| Crystal | System | Method | Remark | Result |
|---|---|---|---|---|
| clean m-HfO₂(-111) | W atom (in F5W; bonded to 5 F, and to 2 O of the surface) of the adsorbed product of the step WF6 → WF5* + F*, adsorption density 0.76 nm⁻² | r2SCAN on r2SCAN+rVV10 geometries | the product may have lower forms | Bader effective charge of tungsten in the ground state 3.26 e |
| amorphous mixed oxide of indium, gallium and zinc in the atomic proportions 3:2:1 | In atom (bonded to 6 O; 3.71 Å from the defect) at interstitial H (charge -1; as H on metal; nearest metals In at 1.8 Å, Ga at 1.9 Å, Ga at 2.3 Å, In at 2.6 Å and Ga at 3.7 Å) | HSE06 on r2SCAN geometries | such values missed their lab check, which had only other elements; a learned potential made the glass; usually not the lowest form at this charge; includes a lasting rearrangement of the glass; the sign means little, as η is near 1 | quadrupole coupling constant C_Q of ¹¹⁵In -238 MHz |